DFT results

When the MgZn4S4Se (100) surface (space group #44) (t_film = 7.7 Å) is calculated with HSEsol, the ionisation energy is 6.61 eV. When the 2H-barium nickel trioxide (11-20) surface (space group #194) (t_film = 5.6 Å) is calculated with r²SCAN+rVV10, the ionisation energy is 4.77 eV. When the AgCd2GaSe4 (010) surface (space group #8) (t_film = 6.3 Å) is calculated with HSE03, the ionisation energy is 5.89 eV. We ran WC on the hafnium germanate (100) surface (space group #113) (t_film = 6.9 Å) and found that its ionisation energy is 7.57 eV. When the SrYAuSe3 (010) surface (space group #11) (t_film = 6.1 Å) is calculated with GAM, the ionisation energy is 4.40 eV. We ran r²SCAN on the NaCd2InS4 (100) surface (space group #121) (t_film = 9.0 Å) and found that its ionisation energy is 5.98 eV. We ran HSE06 on the CdZnO2 (010) surface (space group #36) (t_film = 19.0 Å) and found that its ionisation energy is 6.06 eV. When the Mg2GeSiO6 (010) surface (space group #14) (t_film = 10.1 Å) is calculated with PBEsol+D3(BJ), the ionisation energy is 6.16 eV. When the (010) surface of LaAuIn (space group Pnma) (9.6 Å film) is calculated with HSE06, the ionisation energy is 3.59 eV. We ran HSE06 on the HgGeS (11-20) surface (space group #156) (t_film = 10.7 Å) and found that its ionisation energy is 5.42 eV. We ran TM on the K2MnI5 (100) surface (space group #107) (t_film = 4.2 Å) and found that its ionisation energy is 5.70 eV. When the CuAlSSe (010) surface (space group #9) (t_film = 15.3 Å) is calculated with HISS, the ionisation energy is 6.62 eV. We ran HSE06 on a two-dimensional crystal of ZrTi2SnSe8 and found that its ionisation energy is 6.07 eV. When the (10-10) surface of AgAlSe2 (space group R-3m) (6.4 Å film) is calculated with WC, the ionisation energy is 4.71 eV. When a two-dimensional crystal of platinum disulphide is calculated with HSE06, the ionisation energy is 7.10 eV. We ran GGA-PBEsol on the SrIrGaO6 (11-20) surface (space group #149) (t_film = 10.3 Å) and found that its ionisation energy is 5.85 eV. When a two-dimensional crystal of TeSe2 (space group #166) (5-layer) is calculated with rVV10, the ionisation energy is 5.65 eV. When a sheet of ScSiSe3 (space group R-3) (4 layers) is calculated with r²SCAN+D3(BJ), the ionisation energy is 6.38 eV. We ran GGA-PBEsol on the LaAuO (101) surface (space group #129) (t_film = 7.0 Å) and found that its ionisation energy is 4.00 eV. We ran optPBE-vdW on the InGa2As2Sb (100) surface (space group #119) (t_film = 8.4 Å) and found that its ionisation energy is 4.81 eV. We ran r²SCAN on tin-site indium in a sheet of SnAt2 (1 out of 12) and found that its ionisation energy is 5.06 eV. When the Ba2AuP (11-20) surface (space group #160) (t_film = 9.1 Å) is calculated with LDA, the ionisation energy is 2.97 eV. When a sheet of CdSn2O2Br2 is calculated with TASK, the ionisation energy is 6.21 eV. We ran SCAN+rVV10 on the KTaN2 (110) surface (space group #122) (t_film = 4.1 Å) and found that its ionisation energy is 3.82 eV. When the (010) surface of Ca2GaGeAs (space group P21/m) (4.1 Å film) is calculated with TM, the ionisation energy is 2.93 eV. When the (11-20) surface of NaYTl2Cl6 (space group R-3) (11.3 Å film) is calculated with LAK, the ionisation energy is 7.23 eV. We ran r²SCAN+D3(BJ)-ATM on iodine-site sulfur (site 1 of 2) in a sheet of zirconium(II) iodide (1 out of 24) (remark: doubtful) and found that its ionisation energy is 4.19 eV. We ran HISS+SOC on the CdSbSe2I (110) surface (space group #12) (t_film = 7.9 Å) and found that its ionisation energy is 6.79 eV. We ran GGA-PBEsol on the (110) surface of CaSn2S3 (space group I4/mmm) (11.4 Å film) and found that its ionisation energy is 4.24 eV. When the Al3AsSb2 (10-10) surface (space group #186) (t_film = 11.0 Å) is calculated with LDA, the ionisation energy is 4.98 eV. We ran HSE06 on the MgHg4SeTe4 (010) surface (space group #44) (t_film = 9.1 Å) (remark: doubtful: the cells may differ in a second way, such as a distortion that only some of them made, so their differences needn't come from the stated change) and found that its ionisation energy is 5.52 eV. When the β-triberyllium dinitride (10-10) surface (t_film = 9.8 Å) is calculated with SCAN+rVV10, the ionisation energy is 5.24 eV.